Calculated properties

Within DFT (PBEsol), hexagonal Mg₃CdO₄ [P6̄m2, no. 187] is found to have a lowest optical phonon at the zone centre (negative if imaginary) of 110.0 cm⁻¹, a mean electronic relative permittivity of 3.657 and a long-wavelength refractive index (mean over directions) of 1.912.